marcasite ruthenium diphosphide
functional: GGA-PBEsol
effective mass of electrons: 0.66 m_0

Ge5SiN8 [I-4], -1.2% biaxial strain in the (001) plane
functional: GGA-PBEsol
effective mass of electrons: 0.26 m_0